Computed values

Ta(N(CH₃)₂)5* → Ta(N(CH₃)₂)4* + N(CH₃)₂* on the Al-terminated Al₃Ta(110) surface by rev-vdW-DF2 (remark: this method missed its lab check) => activation barrier from the adsorbed reactant 0.47 eV, energy of the transition state relative to the gas-phase reactant -0.40 eV
substitutional Cl at the O site in amorphous Ga₂O₃, at an O site originally bonded to Ga at 1.81 Å, Ga at 1.87 Å, Ga at 1.92 Å, Fermi level at the conduction band minimum, against ½Cl2 and ½O2 by HSE06 (relaxed in HSE06) (remark: a learned potential made the glass; not checked against measurements; one site in one model) => formation energy (charge +1) 4.80 eV, formation energy (charge -1) 4.66 eV
WC [P6̄m2], free-standing (0001) nanofilm (thickness 1.28 nm), 9 atomic layers, both faces W-terminated, 300 K, current along [11-20] by PBEsol on rescaled r2SCAN geometries (remark: not checked against measurements) => ballistic conductance per width (Fermi level shifted by -0.2 eV) 7.95 G₀/nm, ballistic conductance per width (Fermi level shifted by -0.1 eV) 7.53 G₀/nm, ballistic conductance per width (Fermi level shifted by +0.1 eV) 6.80 G₀/nm, ballistic conductance per width (Fermi level shifted by +0.2 eV) 6.53 G₀/nm
alpha-Al2O3 [R-3c], interstitial Ir, net spin 1 μB at charge +2 and 0 μB at charge +1 by HSE06 + one-dimensional multiphonon theory (remark: other routes probably dominate; depends on where the coupling is taken; such values missed their lab check badly, and real capture can be far faster) => direct multiphonon capture cross-section at 300 K (electron capture at charge +2) 3.5e-18 cm², direct multiphonon capture cross-section at 150 K (electron capture at charge +2) 1.8e-18 cm², direct multiphonon capture cross-section at 450 K (electron capture at charge +2) 9e-18 cm², direct multiphonon capture coefficient at 300 K (electron capture at charge +2) 6.6e-11 cm³/s, activation energy of the capture cross-section near 300 K (electron capture at charge +2) 0.05 eV